SiSn (P-3m1), (10-10) surface, 11.0 Å film, hydrogen-capped; hybrid DFT (HSE06); EA: 3.47 eV
LiSbO3 (No. 167), (11-20) surface, 5.2 Å slab; DFT-PBEsol; EA: 5.61 eV
La2I5 (P21/m), (010) surface, 8.6 Å film; DFT (r2SCAN); EA: 3.31 eV
Hf3SnSe8 (P2/m), sheet, 2 layers; r2SCAN+D3(BJ); EA: 5.82 eV
Hf2Pt3S7Se3 (No. 8), sheet, 1L; r2SCAN+D3(BJ) (remark: doubtful); EA: 4.77 eV
RaAg2SnSe4 (I222), (100) surface, 10.5 Å film; HISS (remark: doubtful: the cells may differ in a second way, such as a distortion that only some of them made, so their differences needn't come from the stated change); EA: 4.13 eV
KCd2Zn2As3 (No. 166), (11-20) surface, 10.5 Å slab; HSE12; EA: 3.38 eV
CsZnAs (No. 187), (11-20) surface, 4.2 Å slab; DFT-PBEsol; EA: 1.70 eV
CsScGeBr6 (No. 149), (11-20) surface, 10.5 Å slab; DFT (r2SCAN); EA: 3.43 eV
ordered Hf0.5Ti0.5S2 (No. 12), sheet, 3 ML; rVV10 (remark: doubtful: the cells may differ in a second way, such as a distortion that only some of them made, so their differences needn't come from the stated change); EA: 5.85 eV
CdZn4O5 (I-4), (100) surface, 11.0 Å film; hybrid DFT (HSE06); EA: 4.62 eV
BaGaAlTe4, (100) film, ~8 Å thick, indexed on the ordered crystal's axes, outermost Te replaced by Se; PBEsol+D3; EA: 3.40 eV
Mg2NF (I41/amd), (110) surface, 8.9 Å film; r2SCAN+D3(BJ); EA: 2.95 eV
BaMgO2 (No. 62), (001) surface, 12.0 Å slab; hybrid DFT (HSE06); EA: 1.46 eV
CaO2 (No. 33), (010) surface, 5.4 Å slab; SCAN; EA: 1.17 eV
Ba4SbI5 (No. 12), (010) surface, 10.1 Å slab; optPBE-vdW; EA: 2.66 eV
Cd2Zn2Se3Te (No. 160), (11-20) surface, 6.3 Å slab; hybrid DFT (HSE06); EA: 3.66 eV
BaInTaO5, (110) film, ~11 Å thick, indexed on the ordered crystal's axes, outermost Ba replaced by Pb; HISS; EA: 2.92 eV
Li2BaGeO4 (No. 121), (100) surface, 13.4 Å slab; DFT-PBEsol; EA: 2.85 eV
SnTeS4 (No. 12), sheet, 5 ML; r2SCAN+D3(BJ) (remark: doubtful: the cell may not be fully relaxed); EA: 5.19 eV
HfS2Cl2, substitutional iodine impurity at the chlorine site in a sheet, substitution level 1/12; hybrid DFT (HSE06); EA: 3.94 eV
ZnMoF6 (R-3), (11-20) surface, 13.0 Å film; hybrid DFT (HSE06); EA: 5.91 eV
Sr5N2Se2 (No. 12), (110) surface, 9.2 Å slab; HSEsol; EA: 2.58 eV
K2OsO2Cl4 (No. 139), (101) surface, 5.4 Å slab; hybrid DFT (HSE06); EA: 3.83 eV